First-principles data

Ba3Ge2N2 (P21/m) (r²SCAN geometry, b < a < c setting) was studied in LAK (remark: without dispersion, so weakly bound layers or chains may lie too far apart), where its ratio λ/⟨σ⟩ of mean free path to direction-averaged conductivity (constant λ) equals 56.7 ×10⁻¹⁶ Ω m².